Computed values

According to optB88-vdW, monoclinic InGaPAs [Pm] (+1.2% biaxial strain in the (100) plane) has a strain energy of 1.985 meV/atom and an avg. in-plane stress (+ = tension) of 1.007 GPa.
At the PET-MAD-S 1.6 (machine-learned potential) level, orthorhombic LiYAgP2 [Pmmm] (+1% uniaxial strain along [010]) shows a strain energy of 0.282 meV/atom and a uniaxial stress σ (positive in tension) of 0.578 GPa.
At the SevenNet-l3i5 (machine-learned potential) level, tetragonal Sr2MnFeO6 [P4/mmm] (+1.5% biaxial strain in the (001) plane) shows a strain energy of 2.573 meV/atom and an avg. in-plane stress (+ = tension) of 2.314 GPa.
According to PET-OMat-S (machine-learned potential), tetragonal Sr4MoFe3O12 [P4/mmm] (+1.5% uniaxial strain along [100]) has a strain energy of 1.810 meV/atom and a uniaxial stress σ (positive in tension) of 3.062 GPa.
At the MACE-MPA-0 (machine-learned potential) level, CoNiGeSi [P21] (+3% biaxial strain in the (010) plane, other dimensions held) shows a strain energy of 21.90 meV/atom and an avg. in-plane stress (+ = tension) of 8.755 GPa.
According to PET-OMat-S (machine-learned potential), monoclinic Ti4GeSi7 [C2] (+3% uniaxial strain along [001], other dimensions held) has a strain energy of 10.68 meV/atom and a uniaxial stress σ (positive in tension) of 7.583 GPa.
According to DFT (PBE), Ga8P3As2Sb3 [Pm] (+2.4% biaxial strain in the (100) plane) has a strain energy of 10.76 meV/atom and an avg. in-plane stress (+ = tension) of 2.892 GPa.
At the PET-OMat-S (machine-learned potential) level, rhombohedral Ga5As4Sb [R3m] (-1.2% uniaxial strain along [0001]) shows a strain energy of 1.271 meV/atom and a uniaxial stress σ (positive in tension) of -1.323 GPa.
According to DFT (PBEsol), orthorhombic Mg2Zn3O5 [Imm2] (+3% biaxial strain in the (010) plane) has a strain energy of 14.66 meV/atom and an avg. in-plane stress (+ = tension) of 6.757 GPa.
According to PBE+D3(BJ), trigonal HfSSe [P3m1] (+1.2% shear strain between [11-20] and [1-100]) has a strain energy of 0.553 meV/atom and a shear stress of 0.648 GPa.
At the SevenNet-0+D3(BJ) (machine-learned potential) level, monoclinic GaAlO3 [Cm] (-3% biaxial strain in the (001) plane) shows a strain energy of 17.85 meV/atom and an avg. in-plane stress (+ = tension) of -9.162 GPa.
At the CHGNet 0.3.0 (machine-learned potential) level, orthorhombic potassium triselenide [Cmc2_1] (-3% biaxial strain in the (010) plane, other dimensions held) (remark: doubtful: it relaxed to a cell whose proportions differ from the given one's by over 8%) shows a strain energy of 1.624 meV/atom and an avg. in-plane stress (+ = tension) of -0.269 GPa.
At the DFT (PBEsol) level, orthorhombic aluminum tantalate [Cmc2_1] (+0.75% biaxial strain in the (001) plane) shows a strain energy of 1.290 meV/atom and an avg. in-plane stress (+ = tension) of 2.316 GPa.
According to PET-OMat-S (machine-learned potential), rhombohedral Sn2GeSi [R3m] (+1.2% biaxial strain in the (0001) plane) has a strain energy of 2.923 meV/atom and an avg. in-plane stress (+ = tension) of 1.299 GPa.
According to MACE-MPA-0+D3(BJ) (machine-learned potential), monoclinic HfTi2SiO8 [Pm] (+3% uniaxial strain along [010]) has a strain energy of 8.831 meV/atom and a uniaxial stress σ (positive in tension) of 9.070 GPa.
At the SevenNet-0+D3(BJ) (machine-learned potential) level, trigonal tellurium (+1.5% biaxial strain in the (10-10) plane) (remark: doubtful) shows a strain energy of 0.664 meV/atom and an avg. in-plane stress (+ = tension) of 0.254 GPa.
At the PET-OMat-S (machine-learned potential) level, CuPt-type Ga2AsSb (+0.8% biaxial strain in the (11-20) plane) shows a strain energy of 1.251 meV/atom and an avg. in-plane stress (+ = tension) of 0.887 GPa.
According to PET-OMat-S (machine-learned potential), monoclinic In5PAs2Sb2 [Cm] (-3.6% biaxial strain in the (010) plane, other dimensions held) has a strain energy of 29.38 meV/atom and an avg. in-plane stress (+ = tension) of -4.446 GPa.
At the PET-OMat-S (machine-learned potential) level, tetragonal barium iron tantalate [P4/mmm] (+1.5% biaxial strain in the (001) plane) (remark: not the ground state) shows a strain energy of 5.632 meV/atom and an avg. in-plane stress (+ = tension) of 4.227 GPa.
According to PET-OMat-S (machine-learned potential), orthorhombic FeCoPtNi [Pmmm] (+1% biaxial strain in the (001) plane) has a strain energy of 2.065 meV/atom and an avg. in-plane stress (+ = tension) of 2.601 GPa.
At the PET-OMat-S (machine-learned potential) level, tetragonal LaGaAs [I-4m2] (-1% biaxial strain in the (100) plane) shows a strain energy of 1.564 meV/atom and an avg. in-plane stress (+ = tension) of -0.993 GPa.
At the SevenNet-0 (machine-learned potential) level, monoclinic Cu2TlSe2O10 [C2/m] (-1.5% biaxial strain in the (001) plane) (remark: doubtful: it relaxed to a cell whose proportions differ from the given one's by over 8%) shows a strain energy of 0.942 meV/atom and an avg. in-plane stress (+ = tension) of -0.614 GPa.
At the SevenNet-0 (machine-learned potential) level, monoclinic ScB2N3 [Cm] (+1.5% biaxial strain in the (001) plane) shows a strain energy of 3.853 meV/atom and an avg. in-plane stress (+ = tension) of 4.715 GPa.
According to DFT (PBEsol), Ba2TaSnO6 [P4/mmm] (+1.2% biaxial strain in the (001) plane) has a strain energy of 3.947 meV/atom and an avg. in-plane stress (+ = tension) of 3.806 GPa.
At the PET-OMat-S (machine-learned potential) level, hcp thulium (-1% uniaxial strain along [11-20]) shows a strain energy of 0.527 meV/atom and a uniaxial stress σ (positive in tension) of -0.577 GPa.
At the r2SCAN meta-GGA level, rhombohedral gallium phosphide [R-3m] (+1% biaxial strain in the (11-20) plane) shows a strain energy of 2.403 meV/atom and an avg. in-plane stress (+ = tension) of 1.863 GPa.
According to SevenNet-l3i5 (machine-learned potential), WMoN2 [Pmc21] (+3% biaxial strain in the (100) plane) has a strain energy of 36.94 meV/atom and an avg. in-plane stress (+ = tension) of 19.15 GPa.
According to EAM (force field), orthorhombic FePtNi6 [Pmm2] (-1% biaxial strain in the (001) plane) has a strain energy of 1.913 meV/atom and an avg. in-plane stress (+ = tension) of -2.800 GPa.
According to Tersoff (force field), trigonal C5Si7 [P3m1] (+3.6% shear strain between [1-100] and [0001]) has a strain energy of -92.71 meV/atom and a shear stress of 4.059 GPa.
According to PET-OMAD-S (machine-learned potential), monoclinic TiNbMoSi6 [P2] (+1.2% biaxial strain in the (001) plane) has a strain energy of 4.669 meV/atom and an avg. in-plane stress (+ = tension) of 4.436 GPa.
At the PET-OMat-S (machine-learned potential) level, tetragonal Pt6PbSb [P4/mmm] (+1.5% uniaxial strain along [110], other dimensions held) shows a strain energy of 2.362 meV/atom and a uniaxial stress σ (positive in tension) of 2.768 GPa.
According to MACE-MPA-0 (machine-learned potential), tetragonal cadmium indium selenide [I-42m] (+2.4% biaxial strain in the (001) plane, other dimensions held) has a strain energy of 6.559 meV/atom and an avg. in-plane stress (+ = tension) of 1.365 GPa.